Within PBEsol, IrMo4Pt3 in #35 is found to have a bulk modulus of 315 GPa.
Br5Rb4Tl in #79 was studied in HSE06, where its formation energy equals -1.74 eV per atom.
double perovskite Ba2NbO6Sc was studied in LDA, where its computed smallest direct gap equals 2.676 eV.
Within AM05, SnPbGe2Si8 in P1 (remark: doubtful: it includes the strain energy of another functional's geometry) is found to have a formation energy of 0.12 eV per atom.